First-principles data

## bare p(2×2) buckled-dimer (100) surface of silicon modified by adding 8.5 chlorine atoms per square nanometer, recoil ejection of SiCl3 from the surface, kick along the outward normal to the group SiCl3 as a whole, which has 1 Si-Si bond to the surface and whose Si lies 1.35 Å below the highest atom, 1.18 nm² cell at 0 K, one trajectory after a recoil of 3.378 eV
r²SCAN molecular dynamics results
remark: may be off, as the trajectory didn't conserve energy well
ΔE_pot at 23.68 fs: 0.43 eV
ΔE_pot at 51.5 fs: 1.16 eV
ΔE_pot at 87.27 fs: 2.08 eV
ΔE_pot at 158.82 fs: 2.81 eV
ΔE_pot at 425.12 fs: 2.98 eV